DFT results

formula  symmetry  case  method  remark  result
Cr1 V1  Fd3̄m  (111) surface plane, 6.6 Å thick film  DFT (LDA)  -  mean density of states in a window of roughly ±0.2 eV centred on E_F 1.105 states/eV per atom
Ba1 Cu2 Sb2  P4/nmm  (100) surface plane, 4.6 Å thick film  DFT (r2SCAN)  -  mean density of states in a window of roughly ±0.2 eV centred on E_F 0.397 states/eV per atom
Bi1 Cu2 Sc2  P4/mbm  (101) surface plane, 5.0 Å thick film  DFT (LDA)  -  mean density of states in a window of roughly ±0.2 eV centred on E_F 0.987 states/eV per atom
Pd6Zn2B  -  (111) film, about 9 Å thick (on the ordered crystal's own axes), with Pt for the outermost Pd  hybrid DFT (HSE06)  doubtful  mean density of states in a window of roughly ±0.2 eV centred on E_F 0.285 states/eV per atom
Nb1 Ni1 Sn1  F4̄3m  (110) surface plane, 6.3 Å thick film  mBEEF  -  mean density of states in a window of roughly ±0.2 eV centred on E_F 0.568 states/eV per atom
Ag5 Ba6 Pd1  Cmmm  (010) surface plane, 16.7 Å thick film  DFT-PBEsol  -  mean density of states in a window of roughly ±0.2 eV centred on E_F 0.909 states/eV per atom
NiNb2S4Se2  C2/m  sheet, 2 layers  r2SCAN+D3(BJ)  -  mean density of states in a window of roughly ±0.2 eV centred on E_F 0.178 states/eV per atom
ScGe2  Cmcm  (001) surface, 3.8 Å film  DFT-PBEsol  -  mean density of states in a window of roughly ±0.2 eV centred on E_F 0.253 states/eV per atom
Cu2MoBr6  R-3  sheet, 2 layers  rVV10  -  mean density of states in a window of roughly ±0.2 eV centred on E_F 0.567 states/eV per atom; spin polarisation in the vicinity of the Fermi level 97.01 %; max. atomic spin moment m_s 1.811 μB
Mn1 Pd1 S2  R3̄m  (112̄0) surface plane, 9.3 Å thick film  vdW-DF2  -  mean density of states in a window of roughly ±0.2 eV centred on E_F 0.592 states/eV per atom; spin polarisation in the vicinity of the Fermi level 9.72 %; max. atomic spin moment m_s 3.666 μB
Hf4 Se1  I4̄2d  (100) surface plane, 16.5 Å thick film  optB88-vdW  -  mean density of states in a window of roughly ±0.2 eV centred on E_F 0.679 states/eV per atom
Ag1 Hf1 Zn1  P6̄m2  (112̄0) surface plane, 4.5 Å thick film  DFT-PBEsol  -  mean density of states in a window of roughly ±0.2 eV centred on E_F 0.788 states/eV per atom
Ag1 Al1 Sr2  P2₁/m  (100) surface plane, 11.9 Å thick film  r2SCAN+D3(BJ)-ATM  -  mean density of states in a window of roughly ±0.2 eV centred on E_F 0.651 states/eV per atom
Hf2 N4 Nb1 Zr1  P6̄m2  (112̄0) surface plane, 6.2 Å thick film  DFT (r2SCAN)  doubtful: the average over energy may be far from the value at the Fermi level itself, and can even change the other way  mean density of states in a window of roughly ±0.2 eV centred on E_F 0.366 states/eV per atom
Fe2 S2 Tl1  I4/mmm  -  hybrid DFT (HSE06)  -  mean density of states in a window of roughly ±0.2 eV centred on E_F 0.203 states/eV per atom
Y5N  R-3m  -  r2SCAN+SOC  -  mean density of states in a window of roughly ±0.2 eV centred on E_F 1.000 states/eV per atom
Au1 Si1 Y1  P6₃mc  -  HISS+SOC  -  mean density of states in a window of roughly ±0.2 eV centred on E_F 0.315 states/eV per atom
Al1 Au1  P4/nmm  -  r2SCAN+SOC  -  mean density of states in a window of roughly ±0.2 eV centred on E_F 0.264 states/eV per atom; mean Fermi speed 7.744 10⁵ m/s
Mo1 Ta1  I4/mmm  -  DFT-PBEsol  -  mean density of states in a window of roughly ±0.2 eV centred on E_F 0.573 states/eV per atom
Y2PtIn  P4/mmm  (110) surface, 12.5 Å film  HISS  -  mean density of states in a window of roughly ±0.2 eV centred on E_F 0.544 states/eV per atom
LaAg8Te6  R-3  (10-11) surface, 12.6 Å film  hybrid DFT (HSE06)  -  mean density of states in a window of roughly ±0.2 eV centred on E_F 0.291 states/eV per atom
Ag2 Cu4 Ni1  R3m  (112̄0) surface plane, 6.6 Å thick film  hybrid DFT (HSE06)  -  mean density of states in a window of roughly ±0.2 eV centred on E_F 0.247 states/eV per atom; spin polarisation in the vicinity of the Fermi level 7.86 %; max. atomic spin moment m_s 0.974 μB
NiFe  -  (110) film, about 10 Å thick ({110} on the underlying cubic axes)  DFT (r2SCAN)  -  mean density of states in a window of roughly ±0.2 eV centred on E_F 0.760 states/eV per atom; spin polarisation in the vicinity of the Fermi level -67.51 %; max. atomic spin moment m_s 3.274 μB
V3Cr5  P4/mmm  (110) surface, 4.0 Å film  DFT-PBEsol  -  mean density of states in a window of roughly ±0.2 eV centred on E_F 1.792 states/eV per atom
Ga1 Ge2 Pd8  Immm  (001) surface plane, 5.8 Å thick film  DFT (r2SCAN)  -  mean density of states in a window of roughly ±0.2 eV centred on E_F 0.476 states/eV per atom
Pt1 Rh1  -  (10-11) film, parent-cubic {533} orientation, thickness of about 9 Å, with replacement of the outermost platinum by cobalt  DFT (r2SCAN)  -  mean density of states in a window of roughly ±0.2 eV centred on E_F 1.274 states/eV per atom; spin polarisation in the vicinity of the Fermi level -4.19 %; max. atomic spin moment m_s 2.300 μB
Hf2Si  -  (10-10) film, about 12 Å thick  DFT (r2SCAN)  -  mean density of states in a window of roughly ±0.2 eV centred on E_F 0.643 states/eV per atom
Ag1 Au2 Ba1 Ga1  I4̄m2  (100) surface plane, 6.7 Å thick film  DFT (r2SCAN)  -  mean density of states in a window of roughly ±0.2 eV centred on E_F 0.371 states/eV per atom
V4Rh4Co  I4/mmm  -  DFT (r2SCAN)  -  mean density of states in a window of roughly ±0.2 eV centred on E_F 0.954 states/eV per atom
Cu2 Si1 Te3  Imm2  -  hybrid DFT (HSE06)  -  mean density of states in a window of roughly ±0.2 eV centred on E_F 0.045 states/eV per atom
Mo1 Ta5  Cmmm  (010) surface plane, 6.9 Å thick film  r2SCAN+rVV10+SOC  -  mean density of states in a window of roughly ±0.2 eV centred on E_F 1.209 states/eV per atom
Ir2 Sc4 Si1  R3̄m  -  hybrid DFT (HSE06)  -  mean density of states in a window of roughly ±0.2 eV centred on E_F 0.399 states/eV per atom